First-principles data

Within RPBE, one Pt atom adsorbed on two epitaxial Pt monolayers constrained to the in-plane lattice of their Ir(111) substrate (remark: not checked against measurements; the added element's arrangement is assumed) is found to have a hopping diffusion barrier E_hop along the lowest-barrier direction of 0.234 eV.
Within r²SCAN+rVV10, a single W adatom on Mo(110) covered by one pseudomorphic Pd layer (remark: not checked against measurements; the adatom is metastable, as it's lower once it enters or rearranges the surface; the added element's arrangement is assumed) is found to have a hopping diffusion barrier E_hop along the lowest-barrier direction of 0.920 eV and an activation barrier for atomic exchange between the adatom and the surface layer of 0.307 eV.
a single Ru adatom on monolayer MoS2 under 3% of biaxial tension was studied in rev-vdW-DF2 (remark: the same calculation in r2SCAN+rVV10 missed its lab check on barriers), where its hopping diffusion barrier E_hop along the lowest-barrier direction equals 0.843 eV.
the Mo monomer on Ru(0001) with a quarter of the first-layer atoms replaced by W was studied in RPBE (remark: not checked against measurements; the added element's arrangement is assumed), where its hopping diffusion barrier E_hop along the lowest-barrier direction equals 0.828 eV.
a single Mo adatom on Cu(110) under 3% of biaxial tension was studied in PBEsol (remark: not checked against measurements; the adatom is metastable, as it's lower once it enters or rearranges the surface), where its hopping diffusion barrier E_hop along the lowest-barrier direction equals 0.177 eV, its adatom migration barrier for hopping in the second most favourable direction equals 1.558 eV and its activation barrier for atomic exchange between the adatom and the surface layer equals 0.181 eV.
Within RPBE, the Ru monomer on Co(0001) with a quarter of the first-layer atoms replaced by Ga (remark: not checked against measurements; the added element's arrangement is assumed) is found to have a hopping diffusion barrier E_hop along the lowest-barrier direction of 0.603 eV and an activation barrier for atomic exchange between the adatom and the surface layer of 1.131 eV.
the Ru monomer on W(110) with a quarter of the first-layer atoms replaced by Pt was studied in PBEsol (remark: not checked against measurements; the added element's arrangement is assumed), where its hopping diffusion barrier E_hop along the lowest-barrier direction equals 1.299 eV and its activation barrier for atomic exchange between the adatom and the surface layer equals 1.038 eV.
a single Ru adatom on Mg(0001) was studied in PBEsol (remark: the same calculation in r2SCAN+rVV10 missed its lab check on barriers; the adatom is metastable, as it's lower once it enters or rearranges the surface; functionals disagree on its spin), where its hopping diffusion barrier E_hop along the lowest-barrier direction equals 0.094 eV and its activation barrier for atomic exchange between the adatom and the surface layer equals 0.045 eV.
Within RPBE, the Cu monomer on Ta(110) with a quarter of the first-layer atoms replaced by Ag (remark: not checked against measurements; the added element's arrangement is assumed) is found to have a hopping diffusion barrier E_hop along the lowest-barrier direction of 0.599 eV and an activation barrier for atomic exchange between the adatom and the surface layer of 0.639 eV.
a Ru adatom on Nb(110) was studied in PBEsol (remark: the same calculation in r2SCAN+rVV10 missed its lab check on barriers), where its hopping diffusion barrier E_hop along the lowest-barrier direction equals 0.514 eV.
Within r²SCAN+rVV10, a single Pt atom adsorbed on clean orthorhombic NiSi(010) (Pnma axes, b shortest) (remark: this method missed its lab check on barriers; probably depends on the cell's size; the thin slab distorts; the surface is metastable, as it has a lower form) is found to have a hopping diffusion barrier E_hop along the lowest-barrier direction of 0.784 eV and an adatom migration barrier for hopping in the second most favourable direction of 2.439 eV.
a S adatom on Pt(111) was studied in PBEsol (remark: the same calculation in r2SCAN+rVV10 missed its lab check on barriers), where its hopping diffusion barrier E_hop along the lowest-barrier direction equals 0.728 eV.